Simulation summary

When a neutral Sc vacancy (14-fold site) in Sc4Cu2GaAl in R-3m (32-atom cell, from the pure elements) is calculated with optPBE-vdW (remark: doubtful: it includes the strain energy of another functional's geometry), the defect formation energy is 2.11 eV.
When V(C)× in Zr₄AlC₂Sb in P6̄m2 (32-atom supercell, elemental reference states) is calculated with HSE (remark: doubtful: it includes the strain energy of another functional's geometry), the defect formation energy is 3.17 eV.
When Au(Ag)× in Au₂AgTe₄ in C2/c (28-atom supercell, elemental reference states) is calculated with PET-OMAD-S (machine-learned potential), the defect formation energy is -0.18 eV.
When V(Cu)× in Y₅AgCu₂ in I4/mcm (32-atom supercell, elemental reference states) is calculated with r²SCAN+SOC (remark: doubtful: it includes the strain energy of another functional's geometry), the defect formation energy is 1.09 eV.
We ran vdW-DF-cx on V(O)× (site 4 of 12) in CdGa₅Al₅O₁₆ in Cm (27-atom supercell, elemental reference states) (remark: doubtful: it includes the strain energy of another functional's geometry) and found that its defect formation energy is 5.56 eV.
When V(Se)× (site 6 of 7) in ordered Cd₀.₈₇₅Hg₀.₁₂₅Se₀.₈₇₅Te₀.₁₂₅ in Cm (32-atom supercell, elemental reference states) is calculated with PET-OMat-S (machine-learned potential), the defect formation energy is 1.66 eV.
When V(Sr)× (4-fold site) in Sr₅BiAs₂ in I4/mcm (32-atom supercell, elemental reference states) is calculated with SevenNet-l3i5 (machine-learned potential), the defect formation energy is 1.34 eV.
We ran vdW-DF3-opt2 on a neutral N interstitial in Sc6Ga2O in Fm-3m (36-atom cell, from the pure elements) (remark: doubtful: it includes the strain energy of another functional's geometry) and found that its defect formation energy is -5.35 eV.
When Ba(Pb)× (site 1 of 2) in BaPb₂Ti₃O₉ in Pm (30-atom supercell, elemental reference states) is calculated with MACE-MPA-0 (machine-learned potential), the defect formation energy is -3.71 eV.
When Liᵢ× in FeAsO₄ in P1̄ (36-atom supercell, elemental reference states) is calculated with vdW-DF2 (remark: doubtful: it includes the strain energy of another functional's geometry), the defect formation energy is -3.64 eV.
When V(Cu)× in Zr₄CuP in P4/mcc (24-atom supercell, elemental reference states) is calculated with GGA-PBEsol, the defect formation energy is 1.48 eV.
When Teᵢ× in Sc₈As₃Te₃Se in R3̄m (30-atom supercell, elemental reference states) is calculated with r²SCAN, the defect formation energy is -3.56 eV.